Simulation summary

4H-SiC, Ca_Si center, 4H polytype, charge 0, spin 1, on the quasi-cubic site of Si, about Cs symmetry, nucleus: C with 4 Si at 1.87 to 1.90 Å, 2.78 Å from the atom with the most spin, mean of 2 alike; DD-PBE0 on HSE06 geometries; carbon-13 contact hyperfine coupling 8.12 MHz; ¹³C anisotropic hyperfine parameter b (A∥ = a + 2b) 2.87 MHz; spin density integrated over the atom's Voronoi cell 0.051 electrons